## Al(C2H5)2Cl/Al3Ta(110) (Al-terminated)
detailed balance with unit sticking on optB88-vdW//rev-vdW-DF2 results
remark: the same calculation in rev-vdW-DF2 missed its lab check on binding energies; some starts fell apart, so it may be short-lived
log10(kd/s⁻¹) for desorption at 200 °C: 0.7

## monolayer ZrS2 on a polar monolayer of CuInP2Se6, √3×√3 on 1×1 cells, rotated by 30°, the polar layer strained to fit, the polar layer's dipole towards ZrS2, which lies on its side with the Cu
HSE06-D3(BJ) on r2SCAN+rVV10 geometries results
remark: not checked against measurements
electrostatic potential difference (top vacuum minus bottom vacuum): 0.293 V

## C54-TiSi2(001), restructured from the clean surface, after adsorbing 7.7 Cl per nm², removal of one surface atom as TiCl(g), periodic surface cell, 1.57 nm² in area
r2SCAN+rVV10 results
remark: not checked against measurements; a rebuilt layer, which a real surface needn't reach; an upper bound
lowest-energy removal cost among the sites examined, any ligands taken off the surface: 5.43 eV

## α-GaN, (Va_Ga + Si_Ga) complex, μ_tot(q = +1) = 1 μB, μ_tot(q = 0) = 2 μB
r2SCAN meta-GGA results
remark: the spin is unsure; may be a broken-symmetry spin state; this method missed its lab check
(+1/0) defect level above the top of the valence band: 0.38 eV
(+1/0) defect level below the bottom of the conduction band: 1.98 eV

## (10-10) face of beta-Si3N4, initially unpassivated, after 3.0 N per square nanometer are each substituted with 3 Br, periodic surface cell, 1.32 nm² in area
r2SCAN+rVV10 results
remark: a rebuilt layer, which a real surface needn't reach; this coverage is unstable against its neighbours, or a lower structure was missed
vacuum level shift relative to the unmodified surface, referenced to the electrostatic potential deep in the slab: -0.22 eV

## the reaction Ru(EtCp)* + H* → Ru* + EtCpH* on Ru(10-15), EtCpH: 1-ethylcyclopentadiene
harmonic transition-state theory on rev-vdW-DF2 results
remark: this method missed its lab check on barriers; an adsorbate's ring lies on the surface, and has nearly left its metal; the saddle is only one stage's, and another may be higher; DFT didn't follow the whole path
log10 of the forward rate coefficient in s⁻¹ per surface site at 200 °C, for unit coverages of the reactants: -4.9
log10 of the forward rate coefficient in s⁻¹ per surface site at 300 °C, for unit coverages of the reactants: -1.6
log10 of the forward rate coefficient in s⁻¹ per surface site at 400 °C, for unit coverages of the reactants: 0.7

## amorphous multicomponent oxide with In, Ga and Zn cations in a mole ratio of 3:1:1, O atom (neighbours In at 2.12 Å (which has 5 O), In at 2.21 Å (4 O), In at 2.23 Å (6 O), In at 2.24 Å (6 O); 2.43 Å from the defect) at an O vacancy with one H 3.0 Å away (charge 0; as H on metal; the missing O was bonded to 2 In, 1 Ga and 1 Zn; the metals nearest to the vacant site are In at 2.0 Å, In at 2.1 Å, In at 2.5 Å, Zn at 2.6 Å and Ga at 3.2 Å)
HSE06 on r2SCAN geometries results
remark: a learned potential made the glass; this form is never the stable one in HSE06
local s spin magnetization inside the PAW sphere: 0.007 electrons
p-projected spin density integrated over the atomic PAW sphere: 0.067 electrons

## bare cubic TaN(100), distorted, etch step O2(g) → 2 O (each on 1 Ta) (O2 breaking its O-O bond), periodic surface cell, 1.54 nm² in area
RPBE//r2SCAN+rVV10 results
remark: not checked against measurements; its electronic state is in doubt; the ideal slab's distortion is peculiar to this cell
adsorption energy before reaction (negative if bound): -3.23 eV
reaction energy relative to the separated reactants: -7.38 eV

## the reaction NiCl2* → NiCl* + Cl* on Ni-terminated δ-Ni2Si(100) (axes b < a < c) precovered with 5.7 I per nm², 1.05 nm² cell
harmonic transition-state theory on optB88-vdW//rev-vdW-DF2 results
remark: the same calculation in rev-vdW-DF2 missed its lab check on clean surfaces' barriers; it may split as it lands; the barrier may be too low, as DFT didn't follow the whole path
log10 of the rate constant of the forward reaction in s⁻¹ at 200 °C: 3.5
log10 of the rate constant of the forward reaction in s⁻¹ at 300 °C: 5.0
log10 of the rate constant of the forward reaction in s⁻¹ at 400 °C: 6.1

## α-quartz SiO2 [P3221], (Cu_i + C_O) complex, μ_tot(q = +2) = 1 μB, μ_tot(q = +1) = 2 μB
r2SCAN meta-GGA results
remark: may be a broken-symmetry spin state; the spin is unsure; such values missed their lab check
structural relaxation energy of the q = +2 state from the atomic positions of the q = +1 state: 0.86 eV
structural relaxation energy of the q = +1 state from the atomic positions of the q = +2 state: 1.06 eV

## third transition state in the aqueous cleavage of the Si-N bond of Si(NH2)(OH)2-NHSiH3 (a cluster model of silicon nitride) by OH⁻ with N(CH3)4⁺, 3 further explicit waters, etchant at 1 mol/L, its parts already together, associative path; at this point: Si-N breaks and 2 H transfers
B3LYP-D4/C-PCM results
Si–N_LG distance (LG: leaving group): 1.968 Å
magnitude of the unstable-mode frequency: 1034 cm^-1

## amorphous In-Zn-O with In:Zn = 5:1, In atom (neighbours O at 2.10, 2.12, 2.16, 2.18 and 2.22 Å; nearest metal In at 3.07 Å; 2.37 Å from the defect) at an O vacancy with one H 3.6 Å away (charge 0; as H on metal; the missing O was bonded to 4 In; the metals nearest to the vacant site are In at 2.0 Å, In at 2.2 Å, In at 2.4 Å, In at 2.5 Å and In at 3.5 Å)
r2SCAN meta-GGA results
remark: a learned potential made the glass; it may ionize in a larger cell; this form is never the stable one in HSE06
local s spin magnetization inside the PAW sphere: 0.005 electrons
p-projected spin density integrated over the atomic PAW sphere: 0.001 electrons
d component of the site-projected spin magnetisation (PAW sphere): 0.001 electrons

## HfB2 [P6/mmm], Mo migration by the interstitial mechanism
optB86b-vdW on r2SCAN geometries results
remark: not checked against measurements
energy cost of the true interstitial over the most stable form, where it replaces a host atom on its site: 1.07 eV

## LiF(100), ligand transfer F* + CF3COOH → CF3COO* + HF, which hands CF3COO to a top Li atom (originally bonded to 5 F), periodic surface cell, 1.18 nm² in area
r2SCAN+rVV10 results
remark: the ligand ends on another atom
difference in zero-point vibrational energy between the separated products and the separated reactants: -0.08 eV

## layered hexagonal (held flat) Al0.75Sc0.25N with C on 4.17% of the anion sites and O on 4.17% of the anion sites, stress-free, one quasi-random Al36Sc12C2N44O2 cell
r2SCAN+rVV10 results
effective CN of O: 3.3
mean bond length at O sites: 1.964 Å
effective CN of C: 4.8
mean bond length at C sites: 2.046 Å

## amorphous multicomponent oxide with In, Ga and Zn cations in a mole ratio of 1:4:1, Ga atom (bonded to 4 O; 3.88 Å from the defect) at an O vacancy (charge 0; the missing O was bonded to 1 In, 1 Ga and 2 Zn; nearest metals Zn at 1.7 Å, In at 1.7 Å, Zn at 1.8 Å, Ga at 2.4 Å and Ga at 3.6 Å)
HSE06 on r2SCAN geometries results
remark: such values missed their lab check; a learned potential made the glass
⁷¹Ga quadrupole coupling constant (C_Q): -3.7 MHz

## monoclinic ZrO2 [P21/c], (Y_Zr + Mg_Zr) complex, charge 0, spin 1/2, about C1 symmetry, nucleus: Mg with 6 O at 1.98 to 2.30 Å, part of the defect, 2.3 Å from the atom with the most spin
HSE06 hybrid DFT results
remark: the isotropic part lacks core polarization
principal value of A(²⁵Mg) with the lowest magnitude: -0.02 MHz
magnesium-25 hyperfine interaction along the principal axis of second-strongest coupling: 0.75 MHz
magnesium-25 hyperfine interaction along the principal axis of strongest coupling: 0.87 MHz

## amorphous multicomponent oxide with In, Ga and Zn cations in a mole ratio of 1:1:4, O atom (bonded to 1 Ga and 3 Zn; 3.57 Å from the defect) at interstitial H (charge -1; as H on metal; nearest metals Zn at 1.6 Å, Zn at 1.7 Å, Ga at 3.0 Å, Ga at 3.1 Å and Zn at 3.6 Å)
r2SCAN meta-GGA results
remark: such values missed their lab check; a learned potential made the glass; usually not the lowest form at this charge; the sign means little, as η is near 1
¹⁷O C_Q: -1.63 MHz
electric field gradient asymmetry parameter: 0.97

## amorphous multicomponent oxide with In, Ga and Zn cations in a mole ratio of 2:1:3, Ga atom (bonded to 5 O; 3.15 Å from the defect) at an O vacancy with two H 3.6 and 3.9 Å away (charge +2; as one H on metal and a hydroxyl; the missing O was bonded to 1 In and 3 Zn; the metals nearest to the vacant site are Zn at 1.7 Å, Zn at 2.2 Å, Zn at 2.2 Å, In at 2.5 Å and Zn at 3.0 Å)
HSE06 on r2SCAN geometries results
remark: such values missed their lab check; a learned potential made the glass
⁷¹Ga quadrupole coupling constant (C_Q): 7.8 MHz

## wurtzite Al0.67Sc0.33N(0001) film sandwiched between two Pt(111) electrodes under short-circuit boundary conditions, 8 cation planes thick, ordered alloy with zigzag chains of the rarer cation, fcc Pt strained to fit the film, abrupt single-domain model, with Hf in place of all the outermost cations at its top interface, polarized toward the top interface
TASK on r2SCAN+rVV10 geometries results
remark: not checked against measurements
Φn(top interface) − Φn(stoichiometric top interface): -1.35 eV

## amorphous multicomponent oxide with In, Ga and Zn cations in a mole ratio of 4:1:1, Zn atom (bonded to 5 O at 1.97 to 2.27 Å), undefected host, quenched structure no. 7
LAK on r2SCAN geometries results
remark: such values missed their lab check; a learned potential made the glass
⁶⁷Zn quadrupolar coupling constant C_Q: -16.7 MHz

## HfO2/SiO2 on Si0.5Ge0.5(001) strained to Si, mean line of the regular O atoms inside the amorphous SiO2 on the channel's lower face in a stack
HSE06 ΔSCF results
remark: one small model of the interface; the alloy is an ordered stand-in; includes this model's interface dipole
ΔBE(O 1s) vs. the interior mean of the a-SiO2 on the channel's top surface: -0.02 eV

## amorphous In-Zn-O with In:Zn = 1:5, O atom (bonded to 4 Zn; 3.02 Å from the defect) at two interstitial H from a split H2 (charge 0; as one H on metal and a hydroxyl; the metals nearest to either H are Zn at 1.7 Å, Zn at 1.7 Å, Zn at 2.3 Å, Zn at 2.4 Å and Zn at 2.6 Å)
LAK on r2SCAN geometries results
remark: such values missed their lab check; a learned potential made the glass
¹⁷O C_Q: 2.79 MHz

## the reaction AlH(CH3)Cl* → AlH(CH3)* + Cl* on Al-terminated Ni2Al3(10-11)
harmonic transition-state theory on r2SCAN+rVV10//rev-vdW-DF2 results
remark: the same calculation in rev-vdW-DF2 missed its lab check on barriers; an earlier saddle may be higher
log10 of the rate constant of the forward reaction in s⁻¹ at 200 °C: 11.0
log10 of the rate constant of the forward reaction in s⁻¹ at 300 °C: 11.3
log10 of the rate constant of the forward reaction in s⁻¹ at 400 °C: 11.5
log10 of the backward rate constant in site⁻¹ s⁻¹ at 300 °C and unit coverages: 9.5
log10 of the reaction probability per incident gas molecule at 300 °C: 0.0